Simulation summary

r2SCAN (Freysoldt) run on polar HfO2 with an O_3c vacancy next to Mg (Δμ(O) = −2 eV) finished: relaxation energy of the first electron = 1.04 eV, optical depth of the first electron = 2.47 eV, binding energy = 1.64 eV